DFT results

formula; space group; case; functional; result
MgZn2S2Se; Imm2; (100) surface, 5.8 Å film; HSE06 hybrid DFT; computed minimum direct band gap 3.324 eV
Cu4C4N4Se3S; Cm; -; DFT (PBEsol); E_f 0.27 eV atom⁻¹